Formula & Space group & System & Functional & Remark & Result & measured \\
\hline
Sc$_4$Pt$_2$AuAg & R-3m & (11-20) slab, 7.0 Å thick film & PBEsol & - & density of states within about 0.2 eV of the Fermi level 0.681 states/eV per atom & - \\
CuMn$_4$GaSe$_8$ & I-4m2 & neutral selenium vacancy (next to 1 Ga and 3 Mn), 28-atom cell, chemical potentials of the pure elements & optB86b-vdW & doubtful: it includes the strain energy of another functional's geometry & formation energy 1.9 eV & - \\
Mg2GePbP4 & I-4 & - & rSCAN & - & calculated band gap 1.1 eV & - \\
LiNbO$_3$ & Pm & hafnium-for-niobium substitution, 1 in every 6 substituted & revM06 & doubtful & calculated widest gap near the Fermi level 4.375 eV & undoped LiNbO3 (trigonal, R3c): band gap 4.0 eV \\
CsCl-type RuAl & - & tin-for-ruthenium substitution, 1 in every 16 substituted & mBEEF & - & substitution energy 1.0 eV & - \\
half-Heusler TiPtGe & - & sodium-for-germanium substitution, 1 in every 8 substituted & mTASK & doubtful: the moment doesn't fit the electron count, so bands are partly filled on this k-mesh & net spin moment of the cell 1.667 μB; largest spin moment on one atom 0.522 μB & - \\
CdGa$_2$SiO$_6$ & P-3m1 & neutral gallium-on-silicon antisite defect, 40-atom host supercell & PBEsol & doubtful & net spin moment of the cell 0.903 μB & - \\
InGa4P5 & I-4 & Sn substituting for Ga, 1 in 12 & PBEsol & - & calculated widest gap near the Fermi level 1.221 eV; calculated gap between filled and empty levels 0.000 eV & - \\
Ti$_3$Ta$_2$Nb$_2$Ru$_7$ & Pm & neutral tantalum vacancy (site 1 of 2), 28-atom host supercell & HSE06 & - & density of states within about 0.4 eV of the Fermi level 0.401 states/eV per atom & - \\
SrPt$_2$CuSi$_2$ & - & film with its surfaces parallel to the (10-10) planes, around 11 Å in thickness, indices relative to the ordered structure's axes & r2SCAN & doubtful & density of states within about 0.2 eV of the Fermi level 0.349 states/eV per atom & - \\
ordered Ti$_2$Ge$_{0.5}$Si$_{0.5}$ & P4/mcc & (101) slab, 5.8 Å thick film & r²SCAN+SOC & - & work function 3.6 eV & - \\
In$_4$Al$_2$P$_3$As$_3$ & P3m1 & lead-for-aluminum substitution (site 1 of 2), 1 in every 8 substituted & r²SCAN+rVV10 & - & substitution energy 1.9 eV & - \\